CrAgKCl₆ [#5] was studied in r2SCAN+U+rVV10, where its net magnetization equals 0.00 Bohr magnetons per atom.
Within DFT-r2SCAN, Ru₂VCa [#123] is found to have a net magnetization of 0.00 Bohr magnetons per atom.
CoMg₂LaSr [#123] was studied in DFT-r2SCAN, where its net magnetization equals 0.00 Bohr magnetons per atom.
Am₃Ba₄NaO₁₂ [#229] was studied in DFT-r2SCAN, where its net magnetization equals 0.00 Bohr magnetons per atom.